{"formula": "Pca2_1 HfO₂ (011) slab in vacuum (8 cation layers)", "case": "polar axis c, with 3 × (O replaced by NH) on each face per 37 Å² cell", "xc": "r2SCAN+rVV10", "remark": "not checked against measurements; includes the effect of the field from its faces' net charge", "excess stress per surface in the direction of the 5.22 Å cell edge (positive values tensile) [N/m]": 0.73, "excess in-plane normal force per unit width per face perpendicular to the 5.22 Å cell edge (positive in tension) [N/m]": 6.52, "magnitude of the excess shear stress per face along the 5.22 Å cell edge [N/m]": 0.48}